Within HSE06, cubic HfZr3C (#221) (remark: doubtful: it includes the strain energy of another functional's geometry) is found to have an energy of formation of -0.28 eV per atom. Within LDA, trigonal ScGa3N3As (#156) (remark: doubtful: it includes the strain energy of another functional's geometry) is found to have an energy of formation of -0.85 eV per atom. monoclinic ordered Zn0.25Cd0.75S0.5Se0.5 (#8) was studied in optB86b-vdW (remark: doubtful: it includes the strain energy of another functional's geometry), where its energy of formation equals -0.65 eV per atom. Within SevenNet-0+D3(BJ) (machine-learned potential), Mg2AgGaSe4 (I-42m) is found to have an energy of formation of -0.81 eV per atom. monoclinic ZrTaSi2 (#11) was studied in PET-OMat-S (machine-learned potential), where its energy of formation equals -0.68 eV per atom. monoclinic Re3S4SeTe (#8) was studied in vdW-DF (remark: doubtful: it includes the strain energy of another functional's geometry), where its energy of formation equals -0.23 eV per atom. tetragonal BaPtAl3 (#107) was studied in r2SCAN+SOC, where its energy of formation equals -0.65 eV per atom. triclinic ordered GaAlTe0.5S1.5Se (#1) was studied in MACE-MPA-0 (machine-learned potential), where its energy of formation equals -0.71 eV per atom. Within r2SCAN+D3(BJ), MgLaPdAg (R3m) is found to have an energy of formation of -0.50 eV per atom. tetragonal YCuS2 (#113) was studied in optB88-vdW, where its energy of formation equals -1.60 eV per atom. cubic MgCu2Ga (#225) was studied in mBEEF, where its energy of formation equals -0.22 eV per atom. monoclinic Pb2CdO2Cl2 (#12) was studied in rVV10, where its energy of formation equals -1.37 eV per atom. Within WC, rhombohedral Cd4PbS4Se (#160) is found to have an energy of formation of -0.58 eV per atom. Within r2SCAN+D3(BJ), trigonal CdGa2SnO6 (#164) is found to have an energy of formation of -1.74 eV per atom. Within PET-OMat-S+D3(BJ) (machine-learned potential), wurtzite-stannite copper zinc silicon sulfide is found to have an energy of formation of -0.62 eV per atom. Within HSE06, tetragonal CuHg2GaSe4 (#121) is found to have an energy of formation of -0.46 eV per atom. Within HSE06, tetragonal TiMnIr8 (#83) is found to have an energy of formation of -0.37 eV per atom. Within HSE06, cubic Ba2TiSnO6 (#225) is found to have an energy of formation of -2.75 eV per atom. orthorhombic MgZn2O3 (#71) was studied in HSE06, where its energy of formation equals -1.60 eV per atom. Within LDA, orthorhombic Mo2MnVPt4 (#65) (remark: doubtful: it includes the strain energy of another functional's geometry) is found to have an energy of formation of -0.31 eV per atom. orthorhombic silicon carbide (#24) was studied in PBEsol, where its energy of formation equals 0.55 eV per atom. Measurements on SiC (3C, F-43m) find a formation enthalpy of -62.7 kJ/mol (298 K). Hf2SiAs3 (P-4m2) was studied in r2SCAN, where its energy of formation equals -0.80 eV per atom. Within SCAN, tetragonal LaIn2Al2 (#139) (remark: doubtful: it includes the strain energy of another functional's geometry) is found to have an energy of formation of -0.41 eV per atom. FeRu3Si4 (Im-3m) was studied in PBEsol, where its energy of formation equals -0.65 eV per atom.